Simulation summary

Formula & Space group & System & Theory & Remark & Static k value \\
\hline
TlMgRbF$_{4}$ & I4mm & - & PBEsol & - & 15.6 \\
AlAgGeSe$_{2}$S$_{2}$ & C2 & - & r2SCAN & - & 8.8 \\
TaCu$_{3}$Se$_{2}$STe & Cm & - & r2SCAN & - & 7.2 \\
CaZn7O8 & P3m1 & +2.25% biaxial strain in the (10-10) plane, other dimensions held & r2SCAN & - & 9.9 \\
Pd$_{2}$Rb$_{4}$As$_{3}$P & Pm & - & PBEsol & doubtful & 12.5 \\
Bi$_{2}$Ba$_{2}$O$_{2}$Se$_{3}$ & C2/m & - & r2SCAN & - & 47.9 \\
Mg$_{2}$Zn$_{2}$SeTe$_{3}$ & R3m & - & PBEsol & - & 9.5 \\
ZnNaRbS$_{2}$ & C2/c & - & r2SCAN & - & 9.4 \\